[HSE06 hybrid DFT] trigonal Ca₂MgTe₃ [P-3m1]: calculated band-gap energy = 2.44 eV